Compound; System; Theory; Remark; Result
NbO(OH)2-NHNbO(OH)2 + H2O2 reaction (aq, Nb–N cleavage, O–O retained, cluster model of oxidized Nb nitride surface); 3 further explicit waters, etchant at 1 mol/L, a path on which the metal first binds the new group; LC-ωPBE-D3(BJ)/SMD//B3LYP-D4; "this method missed its lab check; includes the metal's uptake of water; the metal may hold too few waters; forms with a further bridge, which can be much lower, were left out"; "ΔG of the reactant complex vs. separated reactants (25 °C) -57.3 kJ/mol; G(TS1) − G(separated reactants) for Nb–O formation at 25 °C -53.5 kJ/mol; relative Gibbs energy of intermediate 1 (bond intact, new group other than H2O on the metal center, 25 °C, separated reactants = 0) -63.4 kJ/mol; relative Gibbs energy ΔG of INT2 (bond uncleaved, incoming non-water group bound to the metal, 25 °C, separated reactants as zero) -45.0 kJ/mol; free energy of the product complex with respect to the isolated reactants at 25 °C -144.6 kJ/mol"
rearranged form of bare monoclinic HfO2(001), after replacing 11.4 O per nm² by S; 1.05 nm² cell; r²SCAN+rVV10; a rebuilt layer, which a real surface needn't reach; "mean Bader charge before modification of surface Hf bonded to 1 S of the added atoms 2.72 e; final-state mean Bader charge of surface hafnium bonded to 1 added S 2.66 e; dbb(Hf–O), mean over intact back bonds, before modification, surface Hf bonded to 1 added S 2.163 Å; post-modification average Hf–O back-bond distance (unbroken bonds) at surface Hf sites with 1 added S 2.142 Å"
isolated neutral N–Rh diatomic system; lowest electronic state found, head-on collision, by centre-of-mass energy; scalar-relativistic LDA; not checked against measurements; "classical turning point at 1 eV 1.230 Å; classical turning point at 3 eV 1.197 Å; classical turning point at 10 eV 1.113 Å; classical turning point at 30 eV 0.983 Å; classical turning point at 100 eV 0.801 Å; classical turning point at 300 eV 0.626 Å"
Si–N bond rupture upon H3PO4 attack on the silicon nitride model compound Si(NHSiH3)F2-NHSiH3 in aqueous media; 3 further explicit waters, etchant at 1 mol/L, associative path; ωB97M-V/SMD//B3LYP-D4; "this method missed its lab check; the change with temperature is unreliable; ωB97M-V's Si-N barriers are far below those from measured etch rates"; "Δ‡G at 80 °C (greatest increase from the reactants or any preceding local minimum) 47.6 kJ/mol; log10 of the Eyring rate constant per bond (s⁻¹) at 80 °C and 1 M etchant 5.8; Δ‡G at 160 °C (greatest increase from the reactants or any preceding local minimum) 65.2 kJ/mol; log10 of the Eyring rate constant per bond (s⁻¹) at 160 °C and 1 M etchant 5.1"